Simulation summary

Formula  System  Theory  Cell parameter a [Å]  Average distance from the dopant site to its 6 nearest neighbors [Å]  Atomic volume change ΔΩ/Ω_0 [%]
pyrite-type PdN2  As_Pd center, 1 in 16  r2SCAN  4.987  2.216  -1.723